DFT results

- dibismuth tritelluride (Bi₂Te₃) (R3m): r²SCAN+rVV10 number of electrons in occupied 6s states per Bi atom 2.0, bismuth 6s band centre (filled states only, valence band top at zero) -10.93 eV, number of electrons in occupied 6p states per Bi atom 2.6, number of electrons in occupied 5s states per Te atom 1.9, tellurium 5s band centre (filled states only, valence band top at zero) -10.81 eV, number of electrons in occupied 5p states per Te atom 4.3
- Br₆InSnTl (P312): r²SCAN+rVV10 number of electrons in occupied 6s states per Tl atom 2.0, thallium 6s band centre (filled states only, valence band top at zero) -3.78 eV, number of electrons in occupied 6p states per Tl atom 0.8, number of electrons in occupied 5s states per In atom 0.9, indium 5s band centre (filled states only, valence band top at zero) -6.50 eV, number of electrons in occupied 5p states per In atom 1.5
- P₄Pd₄Y₃ (Immm): r2SCAN meta-GGA number of electrons in occupied 4d states per Y atom 2.1, occupied Y 4d band centre relative to E_F -3.27 eV, number of electrons in occupied 4d states per Pd atom 9.3, occupied Pd 4d band centre relative to E_F -3.65 eV, number of electrons in occupied 3p states per P atom 3.8, occupied P 3p band centre relative to E_F -3.91 eV
- defect chalcopyrite HgIn₂Te₄: r²SCAN+rVV10 number of electrons in occupied 5d states per Hg atom 10, mercury 5d band centre (filled states only, valence band top at zero) -6.81 eV, number of electrons in occupied 5s states per In atom 1.1, indium 5s band centre (filled states only, valence band top at zero) -5.96 eV, number of electrons in occupied 5p states per In atom 1.8, number of electrons in occupied 5s states per Te atom 1.8
- Au₆Zn₅ (Immm): r2SCAN meta-GGA number of electrons in occupied 5d states per Au atom 9.8, occupied Au 5d band centre relative to E_F -4.88 eV, number of electrons in occupied 3d states per Zn atom 10, occupied Zn 3d band centre relative to E_F -7.84 eV
- C₁₀H₁₂Br₄O (P2₁): r²SCAN+rVV10 number of electrons in occupied 2p states per C atom 2.7, carbon 2p band centre (filled states only, valence band top at zero) -4.64 eV, number of electrons in occupied 1s states per H atom 0.7, hydrogen 1s band centre (filled states only, valence band top at zero) -5.08 eV, number of electrons in occupied 2p states per O atom 4.7, oxygen 2p band centre (filled states only, valence band top at zero) -4.41 eV
- Au₃Ba₄S (Pm): r2SCAN meta-GGA number of electrons in occupied 5p states per Ba atom 6.0, occupied Ba 5p band centre relative to E_F -14.38 eV, number of electrons in occupied 5d states per Au atom 9.8, occupied Au 5d band centre relative to E_F -4.71 eV, number of electrons in occupied 3p states per S atom 5.5, occupied S 3p band centre relative to E_F -3.38 eV
- AuMo₄V₅ (P4/mmm): r2SCAN meta-GGA number of electrons in occupied 3d states per V atom 3.9, occupied V 3d band centre relative to E_F -1.71 eV, number of electrons in occupied 4d states per Mo atom 5.4, occupied Mo 4d band centre relative to E_F -2.24 eV, number of electrons in occupied 5d states per Au atom 9.5, occupied Au 5d band centre relative to E_F -5.43 eV
- AlNiZn₂ (Pmmn): r2SCAN meta-GGA number of electrons in occupied 3d states per Ni atom 9.0, occupied Ni 3d band centre relative to E_F -2.14 eV, number of electrons in occupied 3d states per Zn atom 9.9, occupied Zn 3d band centre relative to E_F -8.07 eV, number of electrons in occupied 3p states per Al atom 3.1, occupied Al 3p band centre relative to E_F -4.48 eV
- Ba₂InO₆W (I4/mmm): r²SCAN+U number of electrons in occupied 5d states per W atom 3.2, tungsten 5d band centre (filled states only, valence band top at zero) -5.29 eV, number of electrons in occupied 2p states per O atom 5.0, oxygen 2p band centre (filled states only, valence band top at zero) -4.11 eV
- Ru2In2Ga (P4/mbm): r2SCAN meta-GGA number of electrons in occupied 4d states per Ru atom 7.5, occupied Ru 4d band centre relative to E_F -2.11 eV, number of electrons in occupied 5s states per In atom 1.0, occupied In 5s band centre relative to E_F -6.20 eV, number of electrons in occupied 5p states per In atom 1.9, occupied In 5p band centre relative to E_F -3.84 eV
- FrLaS₂ (R3̄m): r²SCAN+rVV10 number of electrons in occupied 5d states per La atom 1.7, number of electrons in occupied 4f states per La atom 0.2, lanthanum 4f band centre (filled states only, valence band top at zero) -0.49 eV, number of electrons in occupied 3p states per S atom 4.9, sulfur 3p band centre (filled states only, valence band top at zero) -0.90 eV
- PbMnO3 (P2/c): r²SCAN+U+rVV10 number of electrons in occupied 2p states per O atom 4.9, occupied O 2p band centre relative to E_F -4.08 eV
- Cd₄HgTe₅ (R3m): r²SCAN+rVV10 number of electrons in occupied 5d states per Hg atom 10, mercury 5d band centre (filled states only, valence band top at zero) -6.76 eV, number of electrons in occupied 4d states per Cd atom 10, cadmium 4d band centre (filled states only, valence band top at zero) -8.47 eV, number of electrons in occupied 5s states per Te atom 1.9, tellurium 5s band centre (filled states only, valence band top at zero) -10.98 eV
- Nb₄Sb₂Si (I4/mcm): r2SCAN meta-GGA number of electrons in occupied 5p states per Sb atom 3.4, occupied Sb 5p band centre relative to E_F -3.63 eV
- As₃W₂ (P2₁/m): r2SCAN meta-GGA number of electrons in occupied 5d states per W atom 5.1, occupied W 5d band centre relative to E_F -2.88 eV, number of electrons in occupied 4s states per As atom 1.6, occupied As 4s band centre relative to E_F -11.16 eV, number of electrons in occupied 4p states per As atom 3.4, occupied As 4p band centre relative to E_F -3.64 eV